First-principles data

Al2 Ga2 Mn3 (space group I4/mmm, tetragonal) / r²SCAN / magnetization M 0.49 Bohr magnetons per atom
AlSiCN (space group P3m1), start: r²SCAN / G₀W₀@r2SCAN / smallest direct energy gap from single-shot GW with r²SCAN orbitals and eigenvalues 5.87 eV / energy of the minimum direct gap above E_g in r²SCAN-based G₀W₀ 0.94 eV